DFT results

We ran ωB97M-V/SMD//B3LYP-D4 on the aqueous cleavage of the Si-Si bond of SiH2-Si on an edge of a ten-atom cage cut from silicon and capped with H, as on a (100) face (a cluster model of silicon) by acid hydrolysis with H3O⁺ (microsolvated by 3 additional H2O, c(etchant) = 1 mol/L, direct path without an adduct) (remark: this method missed its lab check; probably too high, as the hydronium must stay beside the bond) and found that its electronic energy of the reactant complex relative to the separated reactants is -22.5 kJ/mol, its electronic energy of the transition state relative to the separated reactants (Si-O forms, Si-Si breaks and 2 H transfers) is 121.4 kJ/mol and its electronic energy of the product complex relative to the separated reactants is -55.0 kJ/mol.
We ran HSE06 on r2SCAN geometries on an O atom (bonded to 1 In and 2 Zn; 3.73 Å from the defect) at interstitial H (charge -1; as a hydroxyl; nearest metals Zn at 2.4 Å, Zn at 2.5 Å, Ga at 2.5 Å, In at 2.8 Å and Ga at 3.0 Å) in amorphous In-Ga-Zn-O (In:Ga:Zn = 2:1:3) (remark: such values missed their lab check; a learned potential made the glass; metals trap two of the electrons, and in HSE06 such forms are almost never as stable as charge +1; includes a lasting rearrangement of the glass) and found that its quadrupole coupling C_Q of ¹⁷O is 5.52 MHz.
We ran ωB97X-D3(BJ) on the transition state of the gas-phase addition RuO4 + SiCl(CH3)3 → RuO3(Si(CH3)3(O))Cl (singlet path) and found that its Si-Cl distance (breaking bond) is 2.43 Å, its Si-Cl Mayer bond order (breaking bond) is 0.55, its Ru-Cl distance (forming bond) is 2.70 Å, its Ru-Cl Mayer bond order (forming bond) is 0.51, its Si-O distance (forming bond) is 1.98 Å and its Si-O Mayer bond order (forming bond) is 0.47.
We ran r2SCAN+rVV10 on an α-PbO<sub>2</sub>-type TiO<sub>2</sub> supercell of 16 formula units with 2 Ti replaced by Sc and another 1 by W (most stable arrangement identified, cell fully relaxed at 0 GPa) (remark: this method missed its lab check; the rutile cell can't hold a distortion that may lower it; these methods wrongly put other TiO2 phases below rutile; the α-PbO2-type cell's phonons weren't tested) and found that its energy relative to the rutile phase is -34.8 meV per formula unit.
We ran PBEsol ΔSCF on r2SCAN+rVV10 geometries on a C atom (in C13H17HfO; bonded to 3 H and C; 1.7 Å above the adsorbate-free surface's top heavy atom) of reacted Hf(MeCp)2Me(OMe) (split into C13H17HfO (on O) and CH3 (on Ru)) on Ru(0001) surface with a 1/4 ML p(2×2) oxygen adlayer in hcp hollow sites (surface concentration Γ = 0.57 nm⁻²) (remark: not checked against measurements; other products may be lower) and found that its core-level C 1s binding-energy shift (relative to C bonded to 3 H and C in gaseous Hf(MeCp)2Me(OMe), after adding the adsorbate-free surface's work function) is -0.78 eV.
When monoclinic (P21/c) Hf0.25Zr0.75O2 with Al on 12.5% of the cation sites and compensating vacancies on 3.12% of the O sites (stress-free, one quasi-random Zr21Hf7Al4O62 cell) is calculated with PBEsol, the mean static permittivity (at fixed strain) is 19.7, the lowest principal static permittivity (at fixed strain) is 16.3, the middle principal static permittivity (at fixed strain) is 21.1 and the highest principal static permittivity (at fixed strain) is 21.9.
We ran HSE06 on r2SCAN geometries on an O atom (bonded to 1 In, 1 Ga and 1 Zn; 3.80 Å from the defect) at interstitial H (charge -1; as H on metal; nearest metals In at 1.8 Å, Ga at 2.0 Å, Zn at 2.0 Å, Ga at 2.8 Å and Ga at 3.1 Å) in amorphous In-Ga-Zn-O (In:Ga:Zn = 3:2:1) (remark: such values missed their lab check; a learned potential made the glass; usually not the lowest form at this charge) and found that its quadrupole coupling C_Q of ¹⁷O is 5.98 MHz.
When a Li dopant on a Ga site in gallium aluminum arsenide (Ga<sub>7</sub>AlAs<sub>8</sub>) (F-43m) (ordered alloy, 24g site, 4 As neighbours at a mean 2.46 Å) is calculated with HSE06, the distance from the Li atom to its nearest neighbour, As (charge -1) is 2.40 Å and the displacement of the Li atom from the lattice site (charge -1) is 0.08 Å.
When the 99 O atoms in amorphous In-Ga-Zn-O (In:Ga:Zn = 1:2:1) (quenched structure 7, no defects) is calculated with r²SCAN (remark: not checked against measurements; a learned potential made the glass), the standard deviation over atoms of the initial-state O 1s shift is 0.36 eV, the lowest initial-state O 1s binding-energy shift (relative to their mean) is -0.72 eV and the highest initial-state O 1s binding-energy shift (relative to their mean) is 0.83 eV.
When Al-O bond breaking by H2O2(aq), without O-O scission, in Al2O3 modeled as an AlCl2(H2O)-OAl(OH)2(H2O) cluster (explicit solvation by 3 further H2O, 1 mol dm⁻³ etchant, mechanism in which the metal first coordinates the new ligand) is calculated with r2SCAN-D4/SMD//B3LYP-D4 (remark: this method missed its lab check; the metal has fewer neighbors than in many solids, so may react far more easily than its film; the metal may hold too few waters; ωB97M-V's barriers on metals are below measured ones; forms with a further bridge, which can be much lower, were left out), the Gibbs energy barrier at 25 °C (largest rise from the reactants or any minimum reached first) is 50.9 kJ/mol and the log10 of the Eyring rate per bond in s⁻¹ (25 °C, 1 mol/L of etchant) is 3.9.
When a complex of a Zr dopant on a Hf site and a Ti dopant on a Hf site in ferroelectric orthorhombic HfO<sub>2</sub> (charge -2, spin 1, about C1 symmetry, nucleus: Hf with 7 O at 2.06 to 2.28 Å, 3.51 Å from the atom with the most spin) is calculated with PBEsol on HSE06 geometries (remark: the electron may be partly the host's own), the net spin on the atom (in its Voronoi cell) is 0.007 electrons.
We ran r2SCAN+rVV10 on an O atom (in O2Ru; bonded to Ru, and to 2 Si of the surface) of reacted RuO4 (split into ORu (on Si) and 3 × O (on Si)) on Si(100)-(2×1) with one NH<sub>2</sub> and one H coadsorbed on each dimer in a non-alternating arrangement along the row (surface concentration Γ = 0.85 nm⁻²) (remark: other products may be lower) and found that its bond length O-Ru is 2.19 Å, its bond length O-Si (to the surface) is 1.68 Å and its height above the adsorbate-free surface's top heavy atom is -2.0 Å.
When a complex of a missing Al atom and a Sc dopant on an Al site in aluminum nitride (AlN) (charge 0, spin 3/2, about Cs symmetry, nucleus: Sc with 4 N at 2.00 to 2.11 Å, part of the defect, 4.44 Å from the atom with the most spin) is calculated with HSE06, the net spin on the atom (in its Voronoi cell) is -0.007 electrons, the net s spin on the atom (in its PAW sphere) is -0.001 electrons and the net d spin on the atom (in its PAW sphere) is -0.006 electrons.
When a Ga atom (bonded to 4 O; 3.97 Å from the defect) at interstitial H (charge -1; as a hydroxyl; nearest metals Ga at 2.4 Å, Ga at 2.5 Å, Zn at 2.8 Å, Ga at 2.9 Å and Ga at 3.0 Å) in amorphous Ga-Zn mixed oxide with a molar Ga-to-Zn ratio of 5:1 is calculated with r²SCAN (remark: such values missed their lab check; a learned potential made the glass; metals trap two of the electrons; includes a lasting rearrangement of the glass; the sign means little, as η is near 1), the quadrupole coupling C_Q of ⁷¹Ga is -8.1 MHz and the field-gradient asymmetry η is 0.97.
When a Ga atom (bonded to 5 O at 1.85 to 2.27 Å) in amorphous In-Ga oxide (In:Ga = 1:5) (defect-free, quenched sample 6) is calculated with HSE06 on r2SCAN geometries (remark: such values missed their lab check; a learned potential made the glass), the quadrupole coupling C_Q of ⁷¹Ga is -14.2 MHz.
We ran r2SCAN+rVV10 on monoclinic P21/c ZrO<sub>2</sub> with 18.8% cation-site Tb doping and 4.69% of O sites vacant for charge compensation (fully relaxed, single Zr<sub>26</sub>Tb<sub>6</sub>O<sub>61</sub> SQS) (remark: not checked against measurements; 4f levels left out) and found that its theoretical band gap (counting any defect levels) is 4.06 eV.